[r²SCAN+rVV10 + SOC] Cu substitutional at the Mo site of freestanding single-layer 2H-MoTe2 (remark: its spin or shape changed in this method; such values missed their lab check): acceptor ionization energy (0/-) = 0.63 eV, (0/-) level's depth below the conduction band minimum = 0.40 eV, vacuum-aligned ε(0/-1) = -4.31 eV, (-/2-) level relative to the valence band maximum = 1.26 eV, (-/2-) level's depth below the conduction band minimum = -0.22 eV, vacuum-aligned ε(-1/-2) = -3.69 eV